{"formula": "PdTaNbSe₆", "case": "ultrathin sheet", "xc": "DFT-r2SCAN", "work function [eV]": 5.2}
{"formula": "ZrSnSe₄", "case": "ultrathin sheet, biaxial in-plane strain ε = -2.4%", "xc": "RPBE", "work function [eV]": 5.7}
{"formula": "NbWS₄", "case": "ultrathin sheet, biaxial in-plane strain ε = +2.4%", "xc": "DFT-PBEsol", "work function [eV]": 6.1}
{"formula": "TiSeTe", "case": "sheet", "xc": "DFT-PBEsol", "work function [eV]": 5.2}
{"formula": "AlVTe₄", "case": "ultrathin sheet", "xc": "DFT-PBE", "work function [eV]": 4.9}
{"formula": "AuC₁₂", "case": "ultrathin sheet", "xc": "rev-vdW-DF2", "remark": "doubtful", "work function [eV]": 4.8}
{"formula": "TaPtS₄", "case": "ultrathin sheet, biaxial in-plane strain ε = +4.5%", "xc": "DFT-r2SCAN", "work function [eV]": 5.5}
{"formula": "HfSTe", "case": "ultrathin sheet, biaxial in-plane strain ε = +1.2%", "xc": "DFT-PBEsol", "work function [eV]": 4.7}
{"formula": "NbWS₂Se₂", "case": "ultrathin sheet, biaxial in-plane strain ε = +1.5%", "xc": "RPBE", "remark": "doubtful", "work function [eV]": 5.7}
{"formula": "TaWS₄", "case": "ultrathin sheet, uniaxial ε = +4.5% along the shortest lattice translation", "xc": "DFT-PBE", "work function [eV]": 5.8}
{"formula": "TaTe₂", "case": "ultrathin sheet", "xc": "MS2", "work function [eV]": 4.6}
{"formula": "Ge₃S₂Te₃Se", "case": "ultrathin sheet", "xc": "DFT-HSE06", "remark": "doubtful: this k-mesh is coarse for a metal", "work function [eV]": 5.0}
{"formula": "HfSnSe₄", "case": "ultrathin sheet", "xc": "DFT-PBE", "work function [eV]": 5.9}
{"formula": "CoSb₂Te₄", "case": "ultrathin sheet, biaxial in-plane strain ε = +0.75%", "xc": "DFT-PBE", "work function [eV]": 4.1}
{"formula": "WSe₂", "case": "ultrathin sheet", "xc": "DFT-PBEsol", "work function [eV]": 4.4}
{"formula": "VSn₃S₈", "case": "ultrathin sheet, biaxial in-plane strain ε = +0.75%", "xc": "DFT-PBEsol", "remark": "doubtful: the cells may be in different spin or electronic states, so their differences needn't come from the stated change", "work function [eV]": 6.3}
{"formula": "ZrTe₂", "case": "ultrathin sheet, biaxial in-plane strain ε = -1.5%", "xc": "DFT-PBEsol", "work function [eV]": 4.9}
{"formula": "InSbTe3", "case": "sheet", "xc": "RPBE", "work function [eV]": 4.9}
{"formula": "MoSnS₂Se₂", "case": "ultrathin sheet", "xc": "vdW-DF-cx", "work function [eV]": 5.5}
{"formula": "CoCrS₂Br₂", "case": "ultrathin sheet", "xc": "DFT-PBEsol", "remark": "doubtful", "work function [eV]": 5.5}
{"formula": "Ti2Sn2S7Se", "case": "sheet, +0.8% uniaxial strain along a shortest lattice vector", "xc": "DFT (LDA)", "remark": "doubtful", "work function [eV]": 6.2}
{"formula": "TaWSe₄", "case": "ultrathin sheet, uniaxially strained in-plane by +2%, normal to a shortest lattice vector, remaining dimensions unchanged", "xc": "DFT-PBEsol", "work function [eV]": 5.4}
{"formula": "WAsBr", "case": "ultrathin sheet, biaxial in-plane strain ε = +0.5%", "xc": "DFT (LDA)", "work function [eV]": 4.7}
{"formula": "HfNbSe3Te", "case": "sheet", "xc": "DFT-PBEsol", "remark": "doubtful", "work function [eV]": 4.7}
{"formula": "WReS₄", "case": "ultrathin sheet", "xc": "DFT-r2SCAN", "remark": "doubtful: the cell may not be fully relaxed", "work function [eV]": 4.3}
{"formula": "CdSiSeTe2", "case": "sheet, -1% uniaxial strain in its plane, at right angles to a shortest lattice vector", "xc": "DFT-PBEsol", "remark": "doubtful", "work function [eV]": 4.7}
{"formula": "ReSSe", "case": "ultrathin sheet", "xc": "revPBE", "remark": "doubtful", "work function [eV]": 4.0}
{"formula": "CoMoS2Se2", "case": "sheet", "xc": "DFT-PBE", "work function [eV]": 4.9}
{"formula": "CoPS₃", "case": "ultrathin sheet", "xc": "HSEsol", "work function [eV]": 4.6}
{"formula": "Zr₂S₂SeTe", "case": "ultrathin sheet", "xc": "DFT-PBE", "work function [eV]": 5.0}
{"formula": "HfSeTe", "case": "sheet", "xc": "PW91", "remark": "doubtful", "work function [eV]": 4.8}
{"formula": "Ti₂Sn₂WSe₁₀", "case": "ultrathin sheet", "xc": "DFT (LDA)", "work function [eV]": 5.7}